DFT results

B2GP-PLYP-D3(BJ)//ωB97X-D3(BJ) gives ReF4⁺ formation from gas-phase ReOF4 (e⁻ + ReOF4 → ReF4⁺ + O + 2e⁻) (remark: not checked against measurements) an E_th (thermochemical, 0 K) of 16.25 eV.
B2GP-PLYP-D3(BJ)//ωB97X-D3(BJ) predicts that the gas-phase dissociative ionization e⁻ + MoO2Cl2(NHMe2) → MoO2Cl(NHMe2) + Cl⁺ + 2 e⁻ (remark: not checked against measurements) has an E_th (thermochemical, 0 K) of 16.47 eV.